formula; symmetry; functional; magnetic moment per atom [μB/atom]
Cd2ZnTe3; Cc; r2SCAN+rVV10; 0.00
cubic Rh2FeIn intermetallic; #225; DFT-r2SCAN; 1.13
Sr2GeC3H2; P-3m1; DFT-r2SCAN; 0.00
monoclinic NaTiO(PO4); #15; DFT-r2SCAN; 0.00
LaCuSi; P63/mmc; DFT-r2SCAN; 0.00
cubic TcSeS; #216; DFT-r2SCAN; 0.00
trigonal LiTiO(BO3); #158; DFT-r2SCAN; 0.00
CsAsO2; P212121; r2SCAN+rVV10; 0.00
tetragonal rubidium aluminum fluoride (Rb2AlF5); #123; DFT-r2SCAN; 0.00
cubic Lu2IrPt intermetallic; #225; DFT-r2SCAN; 0.00
ThAu2Ga2; I4/mmm; DFT-PBEsol; 0.00
SrPt3Be2; P6/mmm; DFT-r2SCAN; 0.00
monoclinic Hf4ON4; #8; r2SCAN+rVV10; 0.00
monoclinic potassium indium aluminum telluride (K3InAl4Te8); #9; DFT-r2SCAN; 0.00
cubic lutetium aluminum nitride (Lu3AlN); #221; DFT-r2SCAN; 0.00
orthorhombic LiGaAl intermetallic; #65; DFT-r2SCAN; 0.00
tetragonal Cs2Hg3PbBi4 intermetallic; #99; r2SCAN+rVV10; 0.00
L21 HfMnRh2; -; DFT-r2SCAN; 1.21
hexagonal lithium nickel antimonide (LiNiSb); #194; DFT-PBEsol; 0.00
trigonal cesium gold iodide (Cs3AuI2); #164; DFT-r2SCAN; 0.00
hexagonal lithium gallium germanide (LiGaGe); #186; DFT-r2SCAN; 0.00
Cd(OH)F; Pmn21; DFT-r2SCAN; 0.00
orthorhombic Hg3Ta2(SO4)F10; #43; r2SCAN+rVV10; 0.00
RbSb2; C2/m; r2SCAN+rVV10; 0.00
hexagonal Pt2ZrIn intermetallic; #194; DFT-r2SCAN; 0.00
tetragonal Ba13Sn8Si6As22; #121; r2SCAN+rVV10; 0.00
matlockite-type BaBrF; -; DFT-r2SCAN; 0.00
orthorhombic magnesium manganese boride (MgMnB4); #55; DFT-r2SCAN; 0.00
cubic lithium beryllium silicide (Li2BeSi); #216; DFT-r2SCAN; 0.00
Li2Mg2O(O2)2; P-3m1; r2SCAN+rVV10; 0.00
cubic RhSCl; #216; DFT-r2SCAN; 0.00
hexagonal BaAgGa intermetallic; #187; r2SCAN+rVV10; 0.00